First-principles data

At the DD-RSH-CAM level, Mn on Ta's site in B-Ta2O5 [C2/c] (remark: the carriers may be the host's own; a charge may not be stable; this method missed its lab check) shows a most positive stable charge of 2 e.
According to LAK on r²SCAN geometries, an O atom (bonded to 2 In, 1 Ga and 1 Zn; 3.51 Å from the defect) at interstitial H (charge +1; as a hydroxyl; nearest metals Ga at 2.4 Å, Zn at 2.7 Å, Zn at 2.8 Å, Zn at 2.9 Å and Ga at 3.0 Å) in amorphous indium gallium zinc oxide with an atomic ratio of In:Ga:Zn = 3:1:1 (remark: such values missed their lab check; a learned potential made the glass) has a NQCC C_Q for ¹⁷O of 1.02 MHz.
At the transition-state theory on PBE0-D3(BJ) level, the gas-phase reaction MoEt6 → MoHEt5 + C2H4 (remark: not checked against measurements) shows a lg(k∞/s⁻¹) at T = 200 °C of 3.1, a lg(k∞/s⁻¹) at T = 300 °C of 5.0 and a lg(k∞/s⁻¹) at T = 400 °C of 6.4.
According to rev-vdW-DF2//r²SCAN+rVV10, H2S adsorbed on hydroxylated tetragonal SrTiO3(001), SrO-terminated, with 3.3 OH bridging two Sr and 3.3 lattice OH per nm² (coverage 0.83 per nm², intact) (remark: not checked against measurements; the real surface's reconstruction is left out; the surface is metastable, as it has a lower form; at best metastable, as a reacted form is lower in r2SCAN+rVV10) has an adsorption energy, negative when adsorption is favourable of -0.60 eV.
According to scalar-relativistic Hartree-Fock, an isolated neutral Rb–Hf atom pair (lowest electronic state found, head-on collision, by centre-of-mass energy) (remark: not checked against measurements) has a distance of closest approach r0 at E = 300 eV of 0.936 Å, a distance of closest approach r0 at E = 1000 eV of 0.686 Å and a distance of closest approach r0 at E = 3000 eV of 0.507 Å.
According to r²SCAN + transition-state theory with r²SCAN vibrations, interstitial Rh in Rh2Si [Pnma] (remark: this method missed its lab check on diffusion in compounds) has a log10 of the defect diffusion coefficient along the c axis in cm²/s at 300 °C of -5.8.
At the PBE0-D3(BJ)//ωB97X-D3(BJ) level, the gas-phase protolysis Rh(acac)(cod) + HCOOH → Rh(HCOO)(cod) + Hacac (Hacac: acetylacetone (enol), acac: acetylacetonate, cod: 1,5-cyclooctadiene) (remark: the same calculation in ωB97M-V missed its lab check on transition metals' reaction enthalpies) shows an enthalpy of reaction at 298 K of 38.0 kJ/mol.
At the RPBE-D3//r²SCAN+rVV10 level, HfCl4 adsorbed on silicon (100)-(2×1) terminated with one Br per dimer atom (coverage 0.85 per nm², intact) (remark: not checked against measurements) shows an adsorption energy, negative when adsorption is favourable of -0.32 eV.